MnCr2Se4 (space group Fd-3m) / DFT (r2SCAN) / volume per atom: 21.6 Å^3/atom
ThIrAs (space group No. 216) / DFT (PBE) / volume per atom: 23.7 Å^3/atom